{"formula": "WO2", "sg": "Fm-3m", "xc": "rVV10", "density of states within about 0.2 eV of the Fermi level [states/eV per atom]": 1.493, "mean Fermi velocity [10⁵ m/s]": 1.995}
{"formula": "BaSrGe2", "sg": "Pmc21, orthorhombic", "case": "(010) surface plane, 18.8 Å thick", "xc": "HSE", "remark": "doubtful: it includes the strain energy of another functional's geometry", "surface energy [J/m2]": 0.70}
{"formula": "GaAl5P5As", "sg": "P3m1, trigonal", "case": "neutral P vacancy (VP) (site 5 of 5), 48-atom simulation cell", "xc": "HLE16", "largest spin moment on one atom [μB]": 0.111}
{"formula": "Mg2LaSi2", "sg": "P4/mmm, tetragonal", "xc": "LDA", "density of states within about 0.4 eV of the Fermi level [states/eV per atom]": 0.300}
{"formula": "CaMg5As4", "sg": "P-3m1, trigonal", "case": "(11-20) surface plane, 4.3 Å thick", "xc": "HSE", "electron affinity [eV]": 3.08}
{"formula": "YScIrNi", "sg": "F-43m, cubic", "xc": "MACE-MPA-0 (machine-learned potential)", "remark": "without LO-TO splitting", "highest zone-center phonon [cm-1]": 207}
{"formula": "Ti3NbFe2", "sg": "P4/mmm, tetragonal", "xc": "GGA-PBEsol", "lowest optical phonon at the zone centre (negative if imaginary) [cm⁻¹]": 107.0}
{"formula": "BaRhCu2", "sg": "R-3m, rhombohedral", "xc": "PET-OMAD-S (machine-learned potential)", "bulk modulus [GPa]": 68}
{"formula": "Sr2TaNbO6", "sg": "P4/mmm, tetragonal", "case": "neutral Nb-on-Sr antisite (NbSr), 40-atom simulation cell", "xc": "HSE", "density of states within about 0.4 eV of the Fermi level [states/eV per atom]": 0.151}
{"formula": "Na2ZnCl2Br2", "sg": "Cmmm, orthorhombic", "xc": "HSE", "volume [Å³/atom]": 25.8}
{"formula": "FrRbK2Br4", "sg": "P2/m, monoclinic", "xc": "PET-MAD-S 1.6 (machine-learned potential)", "shear modulus (Hill average) [GPa]": 7.02, "Young's modulus (Hill average) [GPa]": 17.64, "highest zone-centre vibration of the computed cell [cm⁻¹]": 122.3, "Poisson's ratio (Hill average)": 0.256, "longitudinal speed of sound in a polycrystal [km/s]": 2.470, "transverse speed of sound in a polycrystal [km/s]": 1.414}
{"formula": "Sc6In2O", "sg": "Fm-3m, cubic", "case": "neutral native In interstitial (In_i), 36-atom simulation cell", "xc": "r²SCAN", "largest shift of a host atom [Å]": 1.270}
{"formula": "beta-W-type Nb3In", "case": "Au-on-In substitution (AuIn), 6.25% Au doping", "xc": "r²SCAN", "lattice constant a [Å]": 5.301, "mean distance from the doped site to its 12 nearest neighbours [Å]": 2.935, "change in volume per atom [%]": -0.468}
{"formula": "vacancy-ordered double perovskite Rb2ZrCl6", "case": "(111) surface plane, 17.5 Å thick", "xc": "sX-LDA", "remark": "doubtful: it includes the strain energy of another functional's geometry", "surface energy [J/m2]": 0.08}
{"formula": "CaMg2CdSe4", "sg": "I4/mmm, tetragonal", "xc": "r²SCAN", "shear modulus (Hill average) [GPa]": 37.46, "Young's modulus (Hill average) [GPa]": 93.76, "elastic constant C11 [GPa]": 116.0, "elastic constant C12 [GPa]": 31.76, "elastic constant C13 [GPa]": 37.41, "elastic constant C33 [GPa]": 121.3}
{"formula": "CaPtPdGa2", "sg": "I-4m2, tetragonal", "xc": "r²SCAN", "density of states within about 0.4 eV of the Fermi level [states/eV per atom]": 0.463}